Boltzmann equation in r2SCAN run on PbB2O3F2 (space group P31m) finished: mean lattice thermal conductivity in r2SCAN at 300 K = 8.14 W/(m K)
Boltzmann equation in r2SCAN run on Na3Ca2TaO6 (space group Fddd), temperature: 300 finished: mean lattice thermal conductivity in r2SCAN at 300 K = 4.6 W/(m K), lattice thermal conductivity in its worst direction at 300 K by the Boltzmann equation in r2SCAN = 4.41 W/(m K), ratio of the best direction's lattice thermal conductivity to the worst's at 300 K by the Boltzmann equation in r2SCAN = 1.06, mean width of the phonons, as a share of their frequency, at 300 K by the Boltzmann equation in r2SCAN = 1.9 %, share of the lattice thermal conductivity that is tunnelling between modes at 300 K by the Boltzmann equation in r2SCAN = 9 %